Simulation summary

| crystal | system | functional | remark | activation barrier (from the adsorbed state) [eV] | transition-state energy (relative to the separated reactants) [eV] | reverse barrier [eV] | overall barrier (largest rise from any state to a later one) [eV] |
|---|---|---|---|---|---|---|---|
| (2×1)-reconstructed Si(100) surface with each dimer atom capped by a single H | etch step H2O2(g) → OH (on the site's neighbour Si) + OH (on the site's own Si), with the surface's Si-Si parted (the first reaction of H2O2 near the Si-O back bond of (*O)2(*SiH)SiH; O inserted in two of its back bonds), periodic slab with a lateral area of 1.18 nm² | rev-vdW-DF2//r²SCAN+rVV10 | r2SCAN+rVV10 missed its lab check on barriers; another bond may react more easily | 0.32 | 0.02 | 5.71 | 0.32 |